## film of InP(100) on ZnSe(100), lattice match 2
r²SCAN+rVV10 with HSE06 band edges results
remark: this method missed its lab check
conduction-band edge of InP above that of ZnSe: -0.86 eV

## In(101)/Al2SiO5(001) stack
r²SCAN+rVV10 results
remark: this method failed a lab check: a work of adhesion's change between two substrates
ideal work of separation (W_sep): 0.75 J/m^2
min(W_sep, 2γ_metal): 0.75 J/m^2

## Ra(111)/Bi4Se3(0001) interface
r²SCAN+rVV10 results
separation work: 1.70 J/m^2
shortest interatomic distance across the interface: 3.06 Å
contact potential difference (CPD): -2.68 eV

## a-La0.7Y0.3O1.29N0.14 on 4H-SiC
DFT (r2SCAN) results
remark: a learned potential made the glass
dielectric film density: 5.571 g/cm3
gate dielectric optical permittivity ε_opt: 4.321

## Ta5Si3 on Si(001), with segregated Li
DFT (r2SCAN) results
interfacial energy per unit area (γ_int): 1.42 J/m^2

## I4/m Nb4N5(100) on P-3m1 SrZn2P2(0001)
r²SCAN+rVV10 results
remark: this method failed a lab check: work of separation
separation work: 1.59 J/m^2

## ZrOs2 on 4H-SiC(000-1)
DFT (r2SCAN) results
interfacial energy per unit area (γ_int): 1.05 J/m^2

## HfSiO4(110) contacted by CrB(021)
r²SCAN+rVV10 with HSE06 band edges results
remark: this method failed a lab check: a barrier's change between two metals on one substrate
electron injection barrier: 2.71 eV
hole injection barrier: 4.58 eV

## hexagonal MoTe2(0001) contacted by FeNi(001)
r²SCAN+rVV10 with HSE06 band edges results
remark: this method failed a lab check: a barrier's change between two metals on one substrate
electron injection barrier: 0.40 eV
hole injection barrier: 0.81 eV

## Fm-3m Pd(111) on P42/mnm NiF2(101)
r²SCAN+rVV10 results
remark: this method failed a lab check: work of separation
separation work: 1.15 J/m^2

## Tl(0001) on Si2N2O(110) (sinoite structure)
r²SCAN+rVV10 with HSE06 band edges results
electron injection barrier: 4.05 eV

## TaRh3/InP(001) contact
DFT (r2SCAN) results
interfacial energy per unit area (γ_int): 0.26 J/m^2